compound, symmetry, functional, remark, enthalpy of mixing ΔH_mix from the I4/mmm end members Ni3Pd and Au3Pd [meV atom⁻¹]
Ni3Au3Pd2, C222, HSE, doubtful: the reference from which the result counts may be unsound, -48.76
Ni5AuPd2, Cmmm, vdW-DF-cx, doubtful: it includes the strain energy of another functional's geometry, 61.91